Calculated properties

AM05 gives MgAl (Fd-3m) (remark: doubtful: it includes the strain energy of another functional's geometry) an E − E(R-3m ordering) of 10.20 meV atom⁻¹.

DFT (r2SCAN) gives NaBiSe<sub>2</sub> (Fd-3m) (remark: doubtful: it includes the strain energy of another functional's geometry) an E − E(R-3m ordering) of 1.466 meV atom⁻¹.

MACE-MPA-0 (machine-learned potential) gives Pb2SSe (P4/mmm) an E − E(R-3m ordering) of 5.459 meV atom⁻¹.

GFN1-xTB (tight binding) predicts that CoNiSi4 (Fd-3m) has an E − E(R-3m ordering) of 0.038 meV atom⁻¹.